{"compound": "amorphous phase of SiO2", "system": "one HF molecule, at the bottleneck of one simulation cell, within a ring of 7 Si and 7 O, centered 2.22 Å from the nearest atom of the unperturbed glass, shortest contact H···O 1.51 Å", "method": "r²SCAN+rVV10", "remark": "a learned potential made the glass; one of the path's saddles is unconfirmed, so the barrier may be too low", "length of the diffusive jump over the energy barrier [Å]": 3.8, "Δr_max of the glass atoms (initial to final state of the jump) [Å]": 0.2, "single-hop migration barrier from the shallower site (coarser settings) [eV]": 0.33, "single-hop migration barrier from the deeper site (coarser settings) [eV]": 0.54}